According to PBEsol, Ba2La2SbAs (Cmcm, #63) (remark: doubtful: it relaxed to a cell whose proportions differ from the given one's by over 8%) has an electronic density of states near the Fermi level (within about 0.4 eV) of 1.041 states/eV per atom, a polycrystalline shear modulus in the Voigt-Reuss-Hill approximation of 15.89 GPa, a modulus of elasticity (Hill average) of 41.60 GPa, a highest Gamma-point phonon wavenumber of the calculated cell of 128.2 1/cm, a BaLaSb–BaLaAs mixing energy (I4/mmm endmembers as reference) of 15.97 meV atom⁻¹ and a Poisson's ratio (Voigt–Reuss–Hill average) of 0.309.
At the r2SCAN level, Ba2In4GeSn3 (P-4m2) shows an electronic density of states near the Fermi level (within about 0.4 eV) of 0.324 states/eV per atom.
According to AM05, HfNb2Ir9 (P-3m1) has an electronic density of states near the Fermi level (within about 0.4 eV) of 0.488 states/eV per atom and a NbIr3–HfIr3 mixing energy (Pm-3m endmembers as reference) of -14.04 meV atom⁻¹.
According to HSE06, PtTe2 (P-3m1, #164) has an electronic density of states near the Fermi level (within about 0.4 eV) of 0.286 states/eV per atom.
At the r2SCAN level, B substituting for P in Zr4CuP (P4/mcc) (1 in 4) shows an electronic density of states near the Fermi level (within about 0.4 eV) of 0.887 states/eV per atom.
According to revTPSS, CoNiW2P4 (P-3m1, #164) has an electronic density of states near the Fermi level (within about 0.4 eV) of 0.321 states/eV per atom.
At the r2SCAN-L level, Sc4C2SbP (P-6m2, #187) shows an electronic density of states near the Fermi level (within about 0.4 eV) of 0.236 states/eV per atom.
According to HISS, a neutral Y-on-Te antisite in YAsTe (P4/nmm) (48-atom cell) (remark: doubtful: the cells may differ in a second way, such as a distortion that only some of them made, so their differences needn't come from the stated change) has an electronic density of states near the Fermi level (within about 0.4 eV) of 0.139 states/eV per atom.